Computed values

When Pb6S5Se [C2/m] (-0.8% uniaxial strain along [100]) is calculated with HSE, the average volume per atom is 26.9 Å³/atom.

We ran PET-OMat-S (machine-learned potential) on SnCdPb2Te4 [R3m] (-1% axial strain in the [0001] direction) and found that its average volume per atom is 33.0 Å³/atom.

When Ca2CrO3I [P4/nmm] is calculated with r2SCAN+rVV10, the average volume per atom is 16.6 Å³/atom.

We ran rev-vdW-DF2 on Sb2B3N3P2 [R3m] and found that its average volume per atom is 12.2 Å³/atom.

We ran GGA-PBEsol on HgAg2SiS4 [Pmn2_1] ((001) biaxial strain, ε = -3%) and found that its average volume per atom is 21.0 Å³/atom.

We ran rev-vdW-DF2 on InSb2Se4 [C2/m] (47% unlike-species pairs, C2/m ordering) and found that its average volume per atom is 26.8 Å³/atom.

We ran PET-MAD-S 1.6 (machine-learned potential) on ordered SrZn1.5Cd2.5 [P-4m2] and found that its average volume per atom is 24.1 Å³/atom.

When PbSiP2 [I-42d] is calculated with GGA-PBEsol, the average volume per atom is 21.7 Å³/atom.

We ran r²SCAN on CuFe2Ta3 [P4/mmm] and found that its average volume per atom is 14.6 Å³/atom.

When Mn4MoTi [F-43m] is calculated with GGA-PBEsol, the average volume per atom is 12.1 Å³/atom.

We ran MACE-MPA-0 (machine-learned potential) on AlIn4N4As [I-4m2] and found that its average volume per atom is 16.8 Å³/atom.

When V5MoFe4 [P4/mmm] is calculated with GGA-PBEsol, the average volume per atom is 12.0 Å³/atom.